## hydroxylated (0001) surface of α-Al<sub>2</sub>O<sub>3</sub> with a bridging OH density of 15.3 nm⁻², surface O atom (bonded to 2 Al, and to Ti of the adsorbate; accepting an H bond from O; level with the adsorbate-free surface's top heavy atom) beside the adsorbed product of the step O-H* + O-TiCl3* → (O)2TiCl2* + HCl (earlier: TiCl4 binds at O-H and loses Cl as HCl), surface coverage 0.73 nm⁻²
r2SCAN on r2SCAN+rVV10 geometries results
remark: the product may have lower forms
Bader atomic charge q(O) in the electronic ground state: -1.36 e
QTAIM charge of O in the presence of the core hole, including the hole's charge: -0.84 e

## hydroxylated monoclinic HfO2(-111), with 2.3 terminal OH and 2.3 bridging OH per nm², surface O atom (bonded to 3 Hf, and to Ru of the adsorbate; 1.6 Å below the adsorbate-free surface's top heavy atom) beside the adsorbed product of the step O-H* + Ru(EtCp)(dmpd) → O-Ru(EtCp)* + Hdmpd (dmpd = 2,4-dimethylpentadienyl), coverage 0.76 per nm²
r2SCAN on r2SCAN+rVV10 geometries results
remark: the product may have lower forms
Bader atomic charge q(O) in the electronic ground state: -1.27 e
QTAIM charge of O in the presence of the core hole, including the hole's charge: -0.80 e

## SiO<sub>2</sub>(101) (α-cristobalite, single SiOH: 4.9 nm⁻²), O atom (bonded to C and Al) of intact adsorbed Al(OMe)3, surface coverage 0.61 nm⁻²
r2SCAN on r2SCAN+rVV10 geometries results
Bader atomic charge q(O) in the electronic ground state: -1.39 e
QTAIM charge of O in the presence of the core hole, including the hole's charge: -0.75 e
change in adsorbate Bader electron population from the ground state to the core-hole state (overestimates electron transfer): 0.07

## monoclinic IGZO [P2/m, No. 10], Ga-site Si adjacent to a vacancy on the Zn sublattice, Ga and Zn ordered in rows, charge -1, atom: O with 1 Si at 1.65 Å and 2 Zn at 2.00 to 2.04 Å, 1.6 Å from the defect
r2SCAN results
ground-state q<sub>Bader</sub>(O): -1.51 e
change in O Bader charge relative to the perfect crystal: -0.21 e

## monoclinic ZrO2 [P21/c], Cd on Zr's site, charge -2, atom: O with 2 Zr at 1.97 to 2.07 Å and 1 Cd at 2.20 Å, 2.2 Å from the defect
r2SCAN results
ground-state q<sub>Bader</sub>(O): -1.26 e
change in O Bader charge relative to the perfect crystal: 0.04 e

## rutile tin dioxide, Sn-site Ga adjacent to H at an interstitial site, charge 0, atom: O with 1 H at 0.98 Å, 2 Sn at 2.17 Å and 1 Ga at 2.24 Å, 1.0 Å from the defect
r2SCAN results
ground-state q<sub>Bader</sub>(O): -1.30 e
change in O Bader charge relative to the perfect crystal: -0.01 e